Computed values

amorphous HfAl2O5, reaction Hf-O + H2O → Hf-OH + H-O of one molecule with one Hf-O bond, lowest found in a search over such bonds
functional: rev-vdW-DF2 on r2SCAN+rVV10 geometries
remark: the same calculation in r2SCAN+rVV10 missed its lab check on reaction energies; a learned potential made the glass; the search is unsure in glasses with a metal; the attacked bond doesn't fully break
ΔE_rxn (vs. free molecule + empty glass, negative = favourable): -1.27 eV

Ru(0001) at a terrace loading of 6.0 Cl/nm², etch step *RuO2 + *Cl → RuO2Cl(g) (the Ru is an adatom, and takes Cl from the terrace), A = 1.01 nm² per surface cell
functional: r2SCAN+rVV10
remark: not checked against measurements
surface reaction energy before product desorption: 0.43 eV
reaction energy with the product kept adsorbed in its lowest-energy geometry found: -0.10 eV

bond scission in SiHOCH(CH3)2* giving CH3CH(CH3)O* and SiH* on C49-TiSi2(021) terminated by Si atoms (lattice constants a < c < b)
functional: optB88-vdW//rev-vdW-DF2
remark: not checked against measurements; the surface itself rearranges
ΔE of reaction with adsorbates at infinite separation: -0.72 eV

a-Al3O3N, reaction Al-N + H2O → Al-OH + H-N of one molecule with one Al-N bond, reaction at Al having 2 Al–O and 2 Al–N bonds, cleaving a representative 1.82 Å bond to N that is 4-fold coordinated by Al at 106°, 115° and 127° to the cleaved bond
functional: PBE0-D3(BJ) on r2SCAN+rVV10 geometries
remark: the same calculation in r2SCAN+rVV10 missed its lab check on reaction energies; a learned potential made the glass; other bonds change too; the search is unsure in glasses with a metal; the attacked bond doesn't fully break
ΔE_rxn (vs. free molecule + empty glass, negative = favourable): 0.02 eV

Si44N62H26 supercell representing amorphous SiN:H with 20 at% H, reaction Si-N + CH3OH → Si-OCH3 + H-N of one molecule with one Si-N bond, at one 1.79 Å bond picked for a low transition state, with the attacked Si bonded to 1 H and 3 N, and the leaving N to 1 H and 2 Si at angles of 119° and 126° to the bond
functional: rev-vdW-DF2 on r2SCAN+rVV10 geometries
remark: the same calculation in r2SCAN+rVV10 missed its lab check on reaction energies; the glass is a bond-switching model; includes a lasting rearrangement of the glass
ΔE_rxn (vs. free molecule + empty glass, negative = favourable): -0.56 eV

decomposition of surface-bound CH2OH to surface-bound HCHO and hydrogen adatom on Ir(111)
functional: optB88-vdW//rev-vdW-DF2
remark: not checked against measurements
ΔE of reaction with adsorbates at infinite separation: 0.03 eV

H2O* + F* → HF* + OH* step on the (111) surface of Rh
functional: rev-vdW-DF2
remark: not checked against measurements
ΔE of reaction with adsorbates at infinite separation: 0.18 eV

the reaction CpH* → (Cp)* + H* on Al-terminated Al3Ti(110)
functional: RPBE//rev-vdW-DF2
remark: not checked against measurements
ΔE of reaction with adsorbates at infinite separation: -0.06 eV

α-cristobalite SiO2(101) with 4.9 single silanols per nm², reaction O-Ru(EtCp)* + H2O + H2O → O-Ru(OH)* + EtCpH + H2O (co-reactant's ligand exchange; following O-H* + Ru(EtCp)(dmpd) → O-Ru(EtCp)* + Hdmpd; the grafted Ru is bonded to one O and one OH of the surface; dmpd = 2,4-dimethylpentadienyl), 1.63 nm² cell
functional: RPBE//r2SCAN+rVV10
remark: not checked against measurements; other bonds change too
overall reaction energy, from separated reactants to separated products: 2.01 eV

*SiH2OCH(CH2N(CH3)2)(CH3) → *dmap + *SiH2 step on copper (111), dmap: 1-dimethylamino-2-propoxide
functional: rev-vdW-DF2
remark: not checked against measurements
ΔE of reaction with adsorbates at infinite separation: 0.68 eV

hydrogen-terminated silicon (111) with one Si-H bond per top-layer atom, etch step (*Si)GeHCl2 → *SiH + GeCl2(g) (GeCl2 leaving), 1.15 nm² slab model
functional: rev-vdW-DF2//r2SCAN+rVV10
remark: not checked against measurements
reaction energy (to the adsorbed products, before desorption): 0.31 eV

amorphous Al2O3 with 7.2 OH/nm², reaction O-H* + SiMe3(NMe2) → O-SiMe3* + HNMe2 (SiMe3(NMe2) = (dimethylamino)trimethylsilane), slab cell with a surface area of 1.11 nm²
functional: HSE06-D3(BJ)//r2SCAN+rVV10
remark: not checked against measurements; one patch of a glass that a learned potential made; the gaseous product is hardly bound there; the slab has a lower form
reaction energy to the adsorbed products, relative to the separated reactants: -0.44 eV

H-covered Si0.5Ge0.5(100)-(2×1) in which both atoms of every dimer carry one H each, reaction AsH3 → AsH2* + H* (opening one of the surface's Si-Ge bonds), slab cell with a surface area of 1.22 nm²
functional: ωB97M-V//r2SCAN+rVV10
remark: not checked against measurements; one random arrangement of the alloy
reaction energy to the adsorbed products, relative to the separated reactants: -0.50 eV

bare Mo(110), reaction SiH3(NiPr2) → SiH2(NiPr2)* + H* (SiH3(NiPr2) = (diisopropylamino)silane), 1.12 nm² cell
functional: r2SCAN+rVV10
remark: not checked against measurements
reaction energy to the adsorbed products, relative to the separated reactants: -3.75 eV

NH2/NH-terminated amorphous Si3N4 (4.3 NH2/nm², 4.3 NH/nm²), reaction N-H* + SiH(NMe2)3 → N-Si(NMe2)3* + H2 (SiH(NMe2)3 = tris(dimethylamino)silane), slab cell with a surface area of 1.16 nm²
functional: r2SCAN+rVV10
remark: not checked against measurements; its edge-sharing tetrahedra may be unusually reactive; one patch of a glass that a learned potential made; the slab has a lower form
reaction energy to the adsorbed products, relative to the separated reactants: -1.16 eV
energy of the separated products relative to the separated reactants: -1.17 eV

SiClF* → SiCl* + F* on the Si-terminated Mo3Si(110) surface
functional: r2SCAN+rVV10//rev-vdW-DF2
remark: not checked against measurements
ΔE of reaction with adsorbates at infinite separation: 0.14 eV